Calculations on NaPrSnO4 in Pmc21 with hybrid DFT (HSE06) (remark: 4f levels left out) yield a computed least direct gap of 4.17 eV.

With hybrid DFT (HSE06), we obtain for ordered YSe₁.₅S₀.₅ in #7 a computed least direct gap of 1.66 eV.

With r2SCAN+rVV10, we obtain for Co2 Na2 Ni5 O14 in #5 a computed least direct gap of 0.71 eV.

With hybrid DFT (HSE06), we obtain for Br4 K1 Tl3 in #221 a computed least direct gap of 2.67 eV.

Calculations on Co1 Ir1 O6 Sr2 in #2 with r2SCAN+U yield a computed least direct gap of 0.86 eV.

With hybrid DFT (HSE06), we obtain for Ag1 Au1 S1 in #4 a computed least direct gap of 2.09 eV.

Calculations on Rb2NiBr5 in P4/mmm with r2SCAN+rVV10 yield a computed least direct gap of 0.27 eV.

With hybrid DFT (HSE06), we obtain for Cs2 F6 Sn1 in #164 a computed least direct gap of 8.00 eV and a density of 4.56 g/cm³.

Calculations on RbBiF6 in R-3 with hybrid DFT (HSE06) yield a computed least direct gap of 5.43 eV.

With hybrid DFT (HSE06), we obtain for SbB3O6 in C2 a computed least direct gap of 5.82 eV.

With hybrid DFT (HSE06), we obtain for Al4 Cu2 Te9 Zn2 in #1 a computed least direct gap of 2.29 eV.

Calculations on I4 In1 Mg1 in #16 with r2SCAN+rVV10 yield a computed least direct gap of 2.55 eV.